DFT results

formula & space group & case & method & remark & result & lab value \\
\hline
orthorhombic Cd$_{6}$S$_{5}$Se & Pmm2 & - & DFT (PBEsol) & doubtful & static dielectric constant 10.2 & - \\
hexagonal V$_{2}$GeN & P6$_{3}$/mmc & - & PET-OMat-S (machine-learned potential) & without LO-TO splitting & highest zone-center phonon 575 cm-1 & - \\
orthorhombic PbHfGe$_{2}$O$_{8}$ & Pmmm & - & DFT (PBEsol) & - & transverse speed of sound in a polycrystal 3.372 km/s; elastic Debye temperature 499.4 K & - \\
rhombohedral Ga$_{2}$Au$_{2}$Se$_{3}$Te & R3m & - & LDA+SOC & - & formation energy -0.03 eV/atom & - \\
trigonal SiC & P3m1 & +1.5% (11$\bar{2}$0) biaxial strain & G0W0+BSE & - & refractive index at 589 nm with excitons 2.673 & unstrained SiC (phase not stated): refractive index 2.6 (at 1550 nm, approximate) \\
monoclinic NiZn$_{5}$O$_{6}$ & C2/m & +4.5% [100]/[010] shear strain & PET-OMat-S (machine-learned potential) & without LO-TO splitting & highest zone-center phonon 489 cm-1 & - \\
Mg2RuSn & P63/mmc & - & MACE-MPA-0 (machine-learned potential) & - & bulk modulus 76 GPa & - \\
half-Heusler BiNiY & - & - & PET-OMAD-S (machine-learned potential) & without LO-TO splitting & highest zone-center phonon 186 cm-1 & - \\
triclinic As$_{4}$S$_{7}$ & P$\bar{1}$ & - & r²SCAN+D3(BJ) & - & volume 24.1 Å³/atom & - \\
Pb3Sn2SeTe4 & R-3m & - & DFT (PBEsol) & - & volume 31.4 Å³/atom & - \\
orthorhombic Mo$_{2}$SiGe & Amm2 & - & optB88-vdW & doubtful & mean Fermi velocity 3.512 10⁵ m/s & - \\
LiAlSe2 (lithium aluminum selenide) & P-4m2 & - & DFT (PBEsol) & - & bulk modulus 42 GPa & - \\